First-principles data

Q: What does r²SCAN+U give for Al19 Cr1 O30 (P1, #1)?
A: The conduction-band effective mass is 20.00 m₀.

Task: estimate the r²SCAN+U result for GaPuF6 (Fm-3m).
Answer: energy above the ground-state hull 89 meV atom⁻¹ and D_calc 4.86 g/cm^3

Q: What does HSE06 hybrid DFT give for Br15 Mn1 Pa6 (Im-3m, #229)?
A: The calculated VBM–CBM gap is 0.26 eV.

Task: estimate the r²SCAN with spin–orbit coupling result for YSAG (yttrium scandium aluminum garnet).
Answer: energy separation of the spin-split valence bands 0.00 meV, valence-band linear Rashba/Dresselhaus spin-splitting coefficient 0.00 eV Å, magnitude of the conduction-band spin splitting 0.00 meV and spin-splitting coefficient α for conduction electrons 0.00 eV Å